1T-TiS<sub>2</sub> monolayer, free-standing, with adjacent upper-face and lower-face S vacancies at minimum separation and one Ca atom, saddle-point geometry for through-sheet diffusion
functional: r2SCAN+rVV10
remark: the spin state depends on the k-mesh; the highest hop lies on one face, not in the crossing
Hirshfeld-partitioned spin magnetization on Ca: 0.03 μB
total spin magnetic moment: 6 μB